Crystal  Space group  Case  Theory  Defect formation enthalpy ΔH_f [eV]
tetragonal Y2CoNiB2N2  P-4m2  neutral cobalt-on-nickel antisite (CoNi), 32-atom supercell, referenced to the pure elements  r²SCAN  0.12
hexagonal Y4As3Te  P6_3/mmc  neutral vacant arsenic site (VAs) (site 1 of 2), 48-atom supercell, referenced to the pure elements  PET-OMat-S (machine-learned potential)  3.53